DFT results

PdAg2Au in P-6m2, hexagonal was studied in PET-OMat-S (machine-learned potential), where its polycrystalline shear modulus in the Voigt-Reuss-Hill approximation equals 31.34 GPa, its VRH Young's modulus equals 86.23 GPa, its elastic stiffness constant C11 equals 163.2 GPa, its elastic stiffness constant C12 equals 103.1 GPa, its elastic stiffness constant C13 equals 82.01 GPa and its elastic stiffness constant C33 equals 181.5 GPa.